DFT results

orthorhombic ordered Hf1.5Ti0.5Pt3 [No. 38] by r2SCAN -> formation enthalpy -1.15 eV/atom
tetragonal Ag2In5 [No. 139], Ge replacing In (site 2 of 3), 1 out of 25 by HSE12 -> density of states within about 0.4 eV of the Fermi energy 0.326 states/eV per atom
orthorhombic ordered Zr1.5Ti1.5Au [No. 25], neutral Au monovacancy (site 2 of 2), supercell size: 32 atoms by HSE12s -> density of states within about 0.4 eV of the Fermi energy 0.729 states/eV per atom
Rb9BaCu2Sb4 [P1], far pair by LDA -> maximum local spin moment 0.000 μB
trigonal Ba3CaFe2O9 [No. 164], In replacing Fe, 1 out of 4 by r2SCAN+rVV10 -> substitutional energy 2.08 eV
Cs2RbAsF6 [Fm-3m], (110) surface, 6.6 Å film by r2SCAN-L (remark: doubtful: it includes the strain energy of another functional's geometry) -> surface formation energy 0.20 J/m2
rhombohedral potassium trifluorostannate(II) [No. 148], (10-11)-oriented surface, thickness t = 10.7 Å by LDA -> theoretical min. direct gap 3.751 eV
trigonal SrPbTe2 [No. 162] by PBEsol -> elastic Debye temperature θ_D 171.3 K
rhombohedral VTa2NbC4 [No. 166], (11-20)-oriented surface, thickness t = 4.6 Å by HSE12 -> WF 4.05 eV
CaGa4O7 [C2/c], C substituting for O (site 2 of 4), 7.14% C by evGW0@r2SCAN -> theoretical widest gap in the density of states around E_F 4.468 eV, theoretical E_gap (HOMO-LUMO) 4.468 eV
Nb6FeRh [Pm-3], neutral Fe vacancy, 32-atom cell, from the pure elements by r2SCAN -> E_f 2.77 eV
trigonal MgZn2N2 [No. 164], (10-11)-oriented surface, thickness t = 7.7 Å by HSE06 -> ionization energy 4.42 eV
hexagonal KCuTe [No. 194], neutral Cu monovacancy, supercell size: 24 atoms by HSE06 -> theoretical E_gap (HOMO-LUMO) 0.000 eV
tetragonal Co4Zn [No. 87], (110)-oriented surface, thickness t = 3.9 Å by r2SCAN -> magnetization M 1.49 μB/atom
triclinic Pb3CdSn3Te7 [No. 1], neutral Pb monovacancy (site 2 of 3), supercell size: 28 atoms by r2SCAN-L -> theoretical widest gap in the density of states around E_F 0.468 eV, theoretical E_gap (HOMO-LUMO) 0.000 eV
cubic TiIrCoSi [No. 216], (110)-oriented surface, thickness t = 6.3 Å by LDA (remark: not the ground state) -> magnetization M 0.00 μB/atom
Ru4Ni3, (100) surface slab, ≈8-Å-thick layer, film plane {221} in the underlying cubic frame, outermost Ru exchanged for Fe by TM -> WF 4.42 eV
LaYMg5Cd [P4/mmm] by PBEsol -> atomic volume 24.0 A^3/atom
tetragonal NaLiTe [No. 129], (100)-oriented surface, thickness t = 6.7 Å by sX-LDA -> ionization energy 5.02 eV
monoclinic Ta6Nb2CN3 [No. 10] by r2SCAN -> density of states within about 0.4 eV of the Fermi energy 0.398 states/eV per atom
tetragonal CuPN2 [No. 122], Pt replacing Cu, 1 out of 8 by r2SCAN -> substitutional energy 2.78 eV
orthorhombic Ag3Pd3Cd2 [No. 69] by SevenNet-l3i5 (machine-learned potential) -> polycrystalline shear modulus in the Voigt-Reuss-Hill approximation 29.31 GPa, Young's modulus (Voigt–Reuss–Hill average) 80.67 GPa, frequency of the highest optical mode at Γ in the computed cell 171.4 cm⁻¹, Poisson's ratio (Hill) 0.376, longitudinal sound velocity v_l (polycrystalline) 3.783 km/s, polycrystalline shear wave velocity 1.685 km/s
Nb2Co2In [P4/mbm], (100) surface, 3.5 Å film by r2SCAN -> WF 4.17 eV
tetragonal ScNiAlN [No. 129] by r2SCAN -> atomic volume 12.8 A^3/atom
hexagonal La2PtAs2 [No. 194], (10-10)-oriented surface, thickness t = 3.8 Å by r2SCAN -> mean nearest-neighbour (NN) spacing 2.708 Å, z_max − z_min of the slab's atomic positions 1.968 Å, minimum distance between any two atoms 2.449 Å
rhombohedral rubidium calcium trichloride [No. 161], (11-20)-oriented surface, thickness t = 15.1 Å by HSE06 -> ionization energy 8.04 eV
MnFeAl2 [I-4m2], (100) surface, 7.2 Å film by HISS -> theoretical energy band gap 0.00 eV
trigonal ordered YCuGe0.5Sn0.5 [No. 156], (11-20)-oriented surface, thickness t = 6.5 Å by r2SCAN -> surface formation energy 1.46 J/m2
rhombohedral ordered Mg0.25Zn0.75S0.5Se0.5 [No. 160], neutral interstitial Zn, supercell size: 32 atoms by HSE06 -> theoretical widest gap in the density of states around E_F 1.074 eV, theoretical E_gap (HOMO-LUMO) 0.594 eV
orthorhombic CrIn2SbO8 [No. 65], F replacing O (next to 1 Cr), 1 out of 16 by PBEsol -> net spin magnetisation per cell 3 μB, maximum local spin moment 1.308 μB
hexagonal ScZrCu4Ga2 [No. 187], (11-20)-oriented surface, thickness t = 4.2 Å by HSE06 -> density of states within about 0.2 eV of the Fermi energy 0.425 states/eV per atom
orthorhombic RuWO5 [No. 51], (100)-oriented surface, thickness t = 3.8 Å by HSE03 (remark: doubtful: it includes the strain energy of another functional's geometry) -> surface formation energy 0.67 J/m2